formula; space group; functional; shear modulus [GPa]; Young's modulus [GPa]
hexagonal lithium platinum antimonide (LiPtSb); P6_3/mmc; DFT (LDA); 25; 69
Mn2Fe2Ir2AlB2; Cmmm; DFT (r2SCAN); 131; 332
orthorhombic magnesium nickel oxide (MgNiO2); Pnnm; r²SCAN+U; 108; 272
triclinic lithium niobium oxide (Li4NbO5); P-1; DFT (r2SCAN); 51; 127
Na3Cu3O4; C2/m; r²SCAN+U; 40; 102
tetragonal iridium osmium oxide (Ir2OsO6); P4_2/mnm; DFT (PBEsol); 108; 288
orthorhombic V-Mn-Ni compound V4MnNi10; Immm; DFT (r2SCAN); 92; 241
tetragonal MnSiN2; I-42d; DFT (r2SCAN); 100; 256